{"formula": "non-crystalline Hf–Te–O (30.3 at.% Hf, 3 at.% Te and 66.7 at.% O)", "xc": "r2SCAN+rVV10", "remark": "a learned potential made the glass; this method failed its lab check; its conductivities tend to be low", "Allen-Feldman thermal conductivity (600 K) [W/(m K)]": 0.940}
{"formula": "amorphous In43Sn32Al25 oxide", "xc": "r2SCAN+rVV10", "remark": "a learned potential made the glass; this method failed its lab check; its conductivities tend to be low", "Allen-Feldman thermal conductivity (100 K) [W/(m K)]": 0.416, "Allen-Feldman thermal conductivity (150 K) [W/(m K)]": 0.562, "Allen-Feldman thermal conductivity (200 K) [W/(m K)]": 0.667, "Allen-Feldman thermal conductivity (250 K) [W/(m K)]": 0.742, "Allen-Feldman thermal conductivity (400 K) [W/(m K)]": 0.861, "Allen-Feldman thermal conductivity (500 K) [W/(m K)]": 0.898}
{"formula": "non-crystalline Hf–Y–O–N (19.8 at.% Hf, 17.5 at.% Y, 56.4 at.% O and 6.3 at.% N)", "xc": "r2SCAN+rVV10", "remark": "a learned potential made the glass; this method failed its lab check; its conductivities tend to be low", "Allen-Feldman thermal conductivity (600 K) [W/(m K)]": 0.948}
{"formula": "amorphous Mg39Al37Hf24 oxide", "xc": "r2SCAN+rVV10", "remark": "a learned potential made the glass; this method failed its lab check; its conductivities tend to be low", "Allen-Feldman thermal conductivity (100 K) [W/(m K)]": 0.425, "Allen-Feldman thermal conductivity (150 K) [W/(m K)]": 0.656, "Allen-Feldman thermal conductivity (200 K) [W/(m K)]": 0.832, "Allen-Feldman thermal conductivity (250 K) [W/(m K)]": 0.959, "Allen-Feldman thermal conductivity (400 K) [W/(m K)]": 1.17, "Allen-Feldman thermal conductivity (500 K) [W/(m K)]": 1.23}
{"formula": "non-crystalline Hf–Ti–Al–Si–O (19.4 at.% Hf, 8.1 at.% Ti, 3.7 at.% Al, 2.7 at.% Si and 66 at.% O)", "xc": "r2SCAN+rVV10", "remark": "a learned potential made the glass; this method failed its lab check; its conductivities tend to be low", "Allen-Feldman thermal conductivity (100 K) [W/(m K)]": 0.375, "Allen-Feldman thermal conductivity (150 K) [W/(m K)]": 0.536, "Allen-Feldman thermal conductivity (200 K) [W/(m K)]": 0.663, "Allen-Feldman thermal conductivity (250 K) [W/(m K)]": 0.758, "Allen-Feldman thermal conductivity (400 K) [W/(m K)]": 0.919, "Allen-Feldman thermal conductivity (500 K) [W/(m K)]": 0.971}
{"formula": "non-crystalline Ti–Nb–Ta–O (21.2 at.% Ti, 8.5 at.% Nb, 1.9 at.% Ta and 68.4 at.% O)", "xc": "r2SCAN+rVV10", "remark": "a learned potential made the glass; this method failed its lab check; its conductivities tend to be low", "Allen-Feldman thermal conductivity (600 K) [W/(m K)]": 1.19}
{"formula": "amorphous In3SbTe2", "xc": "r2SCAN+rVV10", "remark": "a learned potential made the glass; this method failed its lab check; its conductivities tend to be low", "Allen-Feldman thermal conductivity (600 K) [W/(m K)]": 0.185}
{"formula": "non-crystalline Te–O–W–La (20.6 at.% Te, 67.6 at.% O, 5.9 at.% W and 5.9 at.% La)", "xc": "r2SCAN+rVV10", "remark": "a learned potential made the glass; this method failed its lab check; its conductivities tend to be low", "Allen-Feldman thermal conductivity (100 K) [W/(m K)]": 0.300, "Allen-Feldman thermal conductivity (150 K) [W/(m K)]": 0.376, "Allen-Feldman thermal conductivity (200 K) [W/(m K)]": 0.428, "Allen-Feldman thermal conductivity (250 K) [W/(m K)]": 0.465, "Allen-Feldman thermal conductivity (400 K) [W/(m K)]": 0.527, "Allen-Feldman thermal conductivity (500 K) [W/(m K)]": 0.548}
{"formula": "non-crystalline Si–Zr–B–O (25.3 at.% Si, 5.7 at.% Zr, 2.7 at.% B and 66.2 at.% O)", "xc": "r2SCAN+rVV10", "remark": "a learned potential made the glass; the cells have voids; this method failed its lab check; its conductivities tend to be low", "Allen-Feldman thermal conductivity (600 K) [W/(m K)]": 0.893}
{"formula": "non-crystalline Si–Sr–Ba–O (22.5 at.% Si, 13.6 at.% Sr, 2.7 at.% Ba and 61.2 at.% O)", "xc": "r2SCAN+rVV10", "remark": "a learned potential made the glass; this method failed its lab check; its conductivities tend to be low", "Allen-Feldman thermal conductivity (100 K) [W/(m K)]": 0.347, "Allen-Feldman thermal conductivity (150 K) [W/(m K)]": 0.433, "Allen-Feldman thermal conductivity (200 K) [W/(m K)]": 0.489, "Allen-Feldman thermal conductivity (250 K) [W/(m K)]": 0.529, "Allen-Feldman thermal conductivity (400 K) [W/(m K)]": 0.603, "Allen-Feldman thermal conductivity (500 K) [W/(m K)]": 0.630}
{"formula": "non-crystalline Ga–Sn–O (34.8 at.% Ga, 4.3 at.% Sn and 60.9 at.% O)", "xc": "r2SCAN+rVV10", "remark": "a learned potential made the glass; this method failed its lab check; its conductivities tend to be low", "Allen-Feldman thermal conductivity (600 K) [W/(m K)]": 1.03}
{"formula": "non-crystalline GeTeSe (atomic ratio Ge:Te:Se = 25:37:38)", "xc": "r2SCAN+rVV10", "remark": "a learned potential made the glass; this method failed its lab check; its conductivities tend to be low", "Allen-Feldman thermal conductivity (600 K) [W/(m K)]": 0.123}
{"formula": "non-crystalline BCN (atomic ratio B:C:N = 51:14:35, mass density 2.341 g cm⁻³)", "xc": "r2SCAN+rVV10", "remark": "a learned potential made the glass; this method failed its lab check; its conductivities tend to be low", "Allen-Feldman thermal conductivity (100 K) [W/(m K)]": 0.430, "Allen-Feldman thermal conductivity (150 K) [W/(m K)]": 0.769, "Allen-Feldman thermal conductivity (200 K) [W/(m K)]": 1.11, "Allen-Feldman thermal conductivity (250 K) [W/(m K)]": 1.42, "Allen-Feldman thermal conductivity (400 K) [W/(m K)]": 2.07, "Allen-Feldman thermal conductivity (500 K) [W/(m K)]": 2.34}
{"formula": "non-crystalline GeAsSbTe (atomic ratio Ge:As:Sb:Te = 42:17:10:31)", "xc": "r2SCAN+rVV10", "remark": "a learned potential made the glass; this method failed its lab check; its conductivities tend to be low", "Allen-Feldman thermal conductivity (100 K) [W/(m K)]": 0.156, "Allen-Feldman thermal conductivity (150 K) [W/(m K)]": 0.165, "Allen-Feldman thermal conductivity (200 K) [W/(m K)]": 0.168, "Allen-Feldman thermal conductivity (250 K) [W/(m K)]": 0.170, "Allen-Feldman thermal conductivity (400 K) [W/(m K)]": 0.172, "Allen-Feldman thermal conductivity (500 K) [W/(m K)]": 0.173}
{"formula": "non-crystalline Al–Ti–Zr–Hf–O (10.2 at.% Al, 9.5 at.% Ti, 8.8 at.% Zr, 6.7 at.% Hf and 65 at.% O)", "xc": "r2SCAN+rVV10", "remark": "a learned potential made the glass; this method failed its lab check; its conductivities tend to be low", "Allen-Feldman thermal conductivity (600 K) [W/(m K)]": 1.23}
{"formula": "non-crystalline Si:H (88 at.% Si and 12 at.% H, mass density 2.281 g cm⁻³)", "xc": "r2SCAN+rVV10", "remark": "a learned potential made the glass; this method failed its lab check; its conductivities tend to be low", "Allen-Feldman thermal conductivity (100 K) [W/(m K)]": 0.420, "Allen-Feldman thermal conductivity (150 K) [W/(m K)]": 0.545, "Allen-Feldman thermal conductivity (200 K) [W/(m K)]": 0.618, "Allen-Feldman thermal conductivity (250 K) [W/(m K)]": 0.662, "Allen-Feldman thermal conductivity (400 K) [W/(m K)]": 0.720, "Allen-Feldman thermal conductivity (500 K) [W/(m K)]": 0.735}